Computed values

## LaCu₂Al₅ (Immm, No. 71)
DFT (r2SCAN) results
L* value: 83
CIE a*: -2
yellowness (b*): 0.00
colour coordinate C* (CIELAB): 2

## HoCoGa₅ (P4/mmm, No. 123)
DFT (r2SCAN) results
reflectance at 450 nm: 61 %
reflectance at 550 nm: 53 %
reflectance at 633 nm: 51 %
reflectance at 650 nm: 52 %

## U2N2Se (P-3m1)
DFT (r2SCAN) results
theoretical density: 10.8 g cm⁻³

## Y₃Mg₂Ir₂PtZn (Amm2, No. 38)
DFT (r2SCAN) results
remark: metallic, and in good metals electrons carry most of the heat
B/G: 2.86
longitudinal elastic wave velocity (v_l): 4.13 km s⁻¹
speed of sound (transverse waves): 2.02 km s⁻¹
Debye velocity: 2.27 km s⁻¹
T_Debye: 248 K
κ_L,min: 0.62 W/mK